First-principles data

DD-r2SCAN run on wurtzite GaN, Zn substitutional on Ga adjacent to a Be substitutional on Ga, M_tot = 1 μ_B at q = +1, M_tot = 0 μ_B at q = 0 (remark: one charge is never the lowest (negative U); such values missed their lab check) finished: vertical emission energy for radiative electron capture at charge state +1 = 1.69 eV, E_abs for hole photoemission to the valence band from q = +1 (vertical) = 2.00 eV